First-principles data

crystal & symmetry & functional & result \\
\hline
Be2Cd3Se2Te3 & R3m & DFT-HSE06 & calculated smallest direct gap 1.425 eV \\
Ta2Nb2Ir5 & Immm & DFT-r2SCAN & volume 15.8 Å³ per atom \\